Mg2Rh4AlSi (space group P4/mmm); DFT-r2SCAN; volume per atom: 13.4 Å³ per atom